Simulation summary

SevenNet-l3i5 (machine-learned potential) predicts that BaSrHfZrO6 [No. 216] (+2% biaxial strain parallel to (001)) has an elastic strain energy of 12.22 meV/atom and a mean in-plane normal stress in the tension-positive convention of 6.354 GPa. rigid-ion Morse (force field) predicts that tetragonal CaTiO3 (+1.2% biaxial strain parallel to (001)) has an elastic strain energy of 2.692 meV/atom and a mean in-plane normal stress in the tension-positive convention of 3.142 GPa. GFN1-xTB (tight binding) predicts that W3MoS4Se4 [Cm] (+4.5% shear strain between [001] and [010]) has an elastic strain energy of 8.534 meV/atom and a stress in shear of 3.375 GPa. PET-OMat-S (machine-learned potential) gives Li2CdSiSe4 [No. 82] (-1.2% biaxial strain parallel to (001)) an elastic strain energy of 0.855 meV/atom and a mean in-plane normal stress in the tension-positive convention of -0.456 GPa.